* monoclinic Li2CdUCl8 [P2/m, No. 10]: r2SCAN+U effective mass of electrons at an angle of 2° to [101] 3.2 m_e
* tetragonal Ca2Mg5As3N2 [I4/mmm, No. 139]: r2SCAN meta-GGA bare plasma frequency ω_pl 2.18 eV, √⟨v_F²⟩ 3.15 ×10⁵ m/s, ρ·λ 34.0 ×10⁻¹⁶ Ω m², ω_p,min 1.56 eV, highest plasma frequency ω_p in any direction 2.43 eV, best-axis ρλ 27.5 ×10⁻¹⁶ Ω m²
* cubic NiPdCuSb [F-43m, No. 216]: HSE06 hybrid DFT bandgap calculated with spin–orbit coupling (SOC) 0.00 eV
* tetragonal Ga14AlSn [P4/mmm, No. 123]: r2SCAN meta-GGA density of states at the Fermi level with spin-orbit coupling 0.40 per eV per atom
* monoclinic Y6AsN2S2 [C2/m, No. 12]: r2SCAN meta-GGA width of the hyperbolic frequency range 0.00 eV, mean ε2 over 800–2500 nm (interband only, no Drude term) 17
* tetragonal LiIrSb [P4/nmm, No. 129], Ir-193 Mossbauer data: r2SCAN meta-GGA isomer shift at Ir nuclei with respect to a metallic Ir absorber -0.83 mm/s
* tetragonal HoAgSe2 [I41md, No. 109]: r2SCAN meta-GGA Ag 4d orbital occupancy per atom 9.9, normalized first moment of the occupied Ag 4d projected density of states about the VBM -3.82 eV, Ho 5d orbital occupancy per atom 1.8, Se 4p orbital occupancy per atom 4.8, normalized first moment of the occupied Se 4p projected density of states about the VBM -3.26 eV
* Ac3TaO7 [Cmcm]: r2SCAN meta-GGA Ac 6d orbital occupancy per atom 1.0, normalized first moment of the occupied Ac 6d projected density of states about the VBM -2.07 eV, Ac 5f orbital occupancy per atom 0.4, normalized first moment of the occupied Ac 5f projected density of states about the VBM -1.43 eV, Ta 5d orbital occupancy per atom 2.3, normalized first moment of the occupied Ta 5d projected density of states about the VBM -3.30 eV